Simulation summary

r2SCAN on r2SCAN+rVV10 geometries predicts that a surface Ti atom (bonded to 4 O and 2 F, and to O of the adsorbate; 1.5 Å below the adsorbate-free surface's top heavy atom) beside intact adsorbed MeOH on fluorinated rutile TiO2(110), with 5.2 terminal F and 5.2 bridging F per nm² (coverage 0.87 per nm²) (remark: one of several forms of this termination; the surface is metastable, as it has a lower form) has a ground-state partial charge on Ti from Bader analysis of 2.36 e.